Calculated properties

Li6AgPdGa4Al6 (P-62m); AM05 (remark: doubtful: it includes the strain energy of another functional's geometry); energy of mixing from Li3PdGa2Al3 and Li3AgGa2Al3 in the P-62m structure: 0.295 meV/atom